Simulation summary

ordered Hf0.5Zr0.5O2 [Pc], C–C defect pair (C_O–C_O), ordered alloy, ground-state structure in each charge state
functional: HSE06
remark: not checked against measurements
formation energy change ΔE_form at the VBM for defect charge +2 and a -1.5% hydrostatic change in cell volume: 148 meV
formation energy change ΔE_form at the VBM for defect charge +2 and a +1.5% hydrostatic change in cell volume: -158 meV
change in defect formation energy at -2% biaxial strain in the (001) plane for charge state +2, with the Fermi level at the VBM: 199 meV
change in defect formation energy at +2% biaxial strain in the (001) plane for charge state +2, with the Fermi level at the VBM: -207 meV
strain-induced shift in formation energy for charge state q = +2 with EF at the valence band maximum, uniaxial stress along [100], ε = -1%: 3 meV
strain-induced shift in formation energy for charge state q = +2 with EF at the valence band maximum, uniaxial stress along [100], ε = +1%: -1 meV

sphalerite ZnTe, tellurium divacancy (V_Te–V_Te), lowest-energy configuration for each charge state
functional: HSE06
remark: not checked against measurements
formation energy change ΔE_form at the VBM for defect charge +2 and a -1.5% hydrostatic change in cell volume: 95 meV
formation energy change ΔE_form at the VBM for defect charge +2 and a +1.5% hydrostatic change in cell volume: -114 meV
formation energy shift for q = +2 at EF = EV under -2% in-plane biaxial strain on (001), energetically preferred orientation: 201 meV
formation energy shift for q = +2 at EF = EV under +2% in-plane biaxial strain on (001), energetically preferred orientation: 15 meV
change in defect formation energy at -1% strain under uniaxial stress along [110] for charge state +2, most favorable orientation, Fermi level at the VBM: 104 meV
change in defect formation energy at +1% strain under uniaxial stress along [110] for charge state +2, most favorable orientation, Fermi level at the VBM: -11 meV